Q: What does PBEsol+DMFT give for a substitutional gallium impurity at the silicon site (GaSi) in Co2AlSi (Fm-3m) (1 of 8 replaced)?
A: The largest screened d-shell local moment in the paramagnetic phase is 0.306 Bohr magnetons and the maximum instantaneous local moment of a d shell is 1.324 Bohr magnetons.